Calculated properties

1. Zr2RuZn(110) surface in No. 123, 6.9 Å film: HISS work function φ 4.21 eV
2. MnAuO3 in P21/m, (100) surface, 17.8 Å film: PBEsol (remark: not the ground state) work function φ 5.74 eV
3. Ta2NbP3, (10-10)-cut slab, about 10 Å thick ({11-20} on the underlying hexagonal axes), with Mo for the outermost Ta: HISS+SOC work function φ 4.29 eV
4. Rh4Co in I4/m, (110) surface, 8.3 Å film: EV93 (remark: doubtful) work function φ 3.97 eV
5. Ca4Ir(001) surface in No. 141, 6.1 Å film: r2SCAN work function φ 2.98 eV
6. CaIn2Ge2(11-20) surface in No. 164, 8.9 Å film: PBEsol (remark: doubtful) work function φ 3.89 eV
7. YWB4 in Pbam, (010) surface, 5.8 Å film: HSE06 (remark: doubtful: the k-mesh, or the interpolation on it, may be too coarse) work function φ 4.29 eV
8. CoAlGe(100) surface in No. 129, 7.8 Å film: SOGGA (remark: doubtful: the differences between the cells may be largely numerical noise or rounding) work function φ 4.75 eV